HSE03 run on tetragonal Pt8Sn (I4/mmm) finished: mean density of states in a window of roughly ±0.2 eV centred on EF = 0.816 states/eV per atom
LDA run on tetragonal TaTiPd2 (P4mm) finished: mean density of states in a window of roughly ±0.2 eV centred on EF = 0.483 states/eV per atom, mean magnitude of the group velocity on the Fermi surface = 4.063 10⁵ m/s
vdW-DF2 run on trigonal CrTiSiC3 (P3m1) finished: mean density of states in a window of roughly ±0.2 eV centred on EF = 0.350 states/eV per atom, degree of spin polarisation around EF = 28.63 %, max. atomic spin moment ms = 1.860 μB
LDA run on monoclinic Cu2ZnGeSeSTe2 (Cm) finished: mean density of states in a window of roughly ±0.2 eV centred on EF = 0.134 states/eV per atom
GGA-PBEsol run on tetragonal NbRh2Al3 (P4/mmm), (001)-plane biaxial strain: -2% finished: mean density of states in a window of roughly ±0.2 eV centred on EF = 0.411 states/eV per atom, ΔE vs. the undeformed cell = 10.41 meV/atom, mean in-plane normal stress in the tension-positive convention = -5.528 GPa
OFR2 run on BaGa3In (I4mm) finished: mean density of states in a window of roughly ±0.2 eV centred on EF = 0.327 states/eV per atom
WC run on tetragonal MgLaRhSi2 (I-4m2) finished: mean density of states in a window of roughly ±0.2 eV centred on EF = 0.436 states/eV per atom
r²SCAN run on tetragonal Rb2WOCl5 (I4mm), under uniaxial strain of -0.75% in the [001] direction finished: mean density of states in a window of roughly ±0.2 eV centred on EF = 0.452 states/eV per atom, ΔE vs. the undeformed cell = 0.105 meV/atom, uniaxial stress σ (positive in tension) = -0.122 GPa
MS-PBEl run on cubic trivanadium silicide, under uniaxial strain of -3% in the [110] direction finished: mean density of states in a window of roughly ±0.2 eV centred on EF = 1.325 states/eV per atom, ΔE vs. the undeformed cell = 3.738 meV/atom, uniaxial stress σ (positive in tension) = -4.703 GPa
GGA-PBEsol run on trigonal MnNi3Ga2 (P-3m1) finished: mean density of states in a window of roughly ±0.2 eV centred on EF = 0.591 states/eV per atom, degree of spin polarisation around EF = -26.20 %, shear modulus (VRH average) = 51.21 GPa, E_Hill = 140.1 GPa, second-order elastic constant C11 = 297.1 GPa, second-order elastic constant C12 = 139.8 GPa
N12 run on tetragonal Y2AgCu (P4/mmm) finished: mean density of states in a window of roughly ±0.2 eV centred on EF = 0.622 states/eV per atom, mean magnitude of the group velocity on the Fermi surface = 5.301 10⁵ m/s
HSE06 run on hexagonal MoN (molybdenum mononitride) (P63/mmc) finished: mean density of states in a window of roughly ±0.2 eV centred on EF = 0.277 states/eV per atom
WC run on Ta3W5 (Im-3m) finished: mean density of states in a window of roughly ±0.2 eV centred on EF = 0.488 states/eV per atom
GGA-PBEsol run on orthorhombic FePSe (Pmn21) finished: mean density of states in a window of roughly ±0.2 eV centred on EF = 0.472 states/eV per atom, degree of spin polarisation around EF = -60.74 %, shear modulus (VRH average) = 114.5 GPa, E_Hill = 275.2 GPa, max. atomic spin moment ms = 0.671 μB, Poisson's ratio νH in the Hill approximation = 0.201
LDA run on tetragonal WCuIrRh (I-4m2) finished: mean density of states in a window of roughly ±0.2 eV centred on EF = 0.437 states/eV per atom, mean magnitude of the group velocity on the Fermi surface = 5.726 10⁵ m/s
GGA-PBEsol run on ScZrIn (I4mm) finished: mean density of states in a window of roughly ±0.2 eV centred on EF = 0.693 states/eV per atom, mean magnitude of the group velocity on the Fermi surface = 3.547 10⁵ m/s, shear modulus (VRH average) = 41.41 GPa, E_Hill = 107.1 GPa, second-order elastic constant C11 = 142.9 GPa, second-order elastic constant C12 = 35.96 GPa